DFT results

With ωB97M-V//ωB97X-D3(BJ), we obtain for gaseous WHCl⁻ (sextet, anion of: chlorohydridotungsten) a relative electronic energy of the quartet state (sextet = 0) of 0.18 eV. With PBE0-D3(BJ)//ωB97X-D3(BJ), we obtain for gaseous FeOF2⁻ (sextet, anion of: difluorooxoiron) (remark: the quartet is spin-contaminated, so the true gap may differ much) a relative electronic energy of the quartet state (sextet = 0) of 0.41 eV. With B2GP-PLYP-D3(BJ)//ωB97X-D3(BJ), we obtain for gaseous CoF2(NH2)⁺ (sextet, cation of: amidodifluorocobalt) (remark: the quartet is spin-contaminated, so the true gap may differ much; a ground state's spin is unsure) a relative electronic energy of the quartet state (sextet = 0) of 0.12 eV. Calculations on gaseous Mo(dmae) (name: (2-dimethylaminoethoxo)molybdenum) with PBE0-D3(BJ)//ωB97X-D3(BJ) (remark: the quartet is spin-contaminated, so the true gap may differ much) yield a relative electronic energy of the quartet state (sextet = 0) of 0.68 eV. With B2GP-PLYP-D3(BJ)//ωB97X-D3(BJ), we obtain for gaseous Mo(CO)(PMe3)⁺ (sextet, cation of: carbonyl(trimethylphosphine)molybdenum) a relative electronic energy of the quartet state (sextet = 0) of 0.16 eV. With PBE0-D3(BJ)//ωB97X-D3(BJ), we obtain for gaseous Cr(PF3)2⁻ (sextet, anion of: bis(trifluorophosphine)chromium) (remark: the quartet is spin-contaminated, so the true gap may differ much) a relative electronic energy of the quartet state (sextet = 0) of 0.60 eV. Calculations on gaseous MoH(CO) (name: carbonylhydridomolybdenum) with PBE0-D3(BJ)//ωB97X-D3(BJ) yield a relative electronic energy of the quartet state (sextet = 0) of 0.12 eV. Calculations on gaseous FeOF (name: fluorooxoiron) with PBE0-D3(BJ)//ωB97X-D3(BJ) (remark: the quartet is spin-contaminated, so the true gap may differ much; a ground state's spin is unsure) yield a relative electronic energy of the quartet state (sextet = 0) of 0.18 eV. Calculations on gaseous FeI2⁺ (sextet, cation of: iron diiodide) with ωB97M-V//ωB97X-D3(BJ) (remark: the quartet is spin-contaminated, so the true gap may differ much; a ground state's spin is unsure) yield a relative electronic energy of the quartet state (sextet = 0) of 0.06 eV. With PBE0-D3(BJ)//ωB97X-D3(BJ), we obtain for gaseous ReF2 (name: rhenium difluoride) a relative electronic energy of the quartet state (sextet = 0) of 0.58 eV. With B2GP-PLYP-D3(BJ)//ωB97X-D3(BJ), we obtain for gaseous MoMe2⁻ (sextet, anion of: dimethylmolybdenum) (remark: a ground state's spin is unsure) a relative electronic energy of the quartet state (sextet = 0) of 0.08 eV. With B2GP-PLYP-D3(BJ)//ωB97X-D3(BJ), we obtain for gaseous WH2⁻ (sextet, anion of: tungsten dihydride) a relative electronic energy of the quartet state (sextet = 0) of 0.20 eV.